Formula; Space group; Method; Result
ordered SrTe0.25Se0.75; No. 123; DD-r²SCANH; calculated band-gap energy 3.32 eV
Ni2Cu3Ag3Al2; Pm; GGA-PBEsol; "DOS within ~0.2 eV of EF 0.552 states/eV per atom; spin polarization near the Fermi level -11.33 %; maximum atom-resolved spin moment 0.152 μ_B"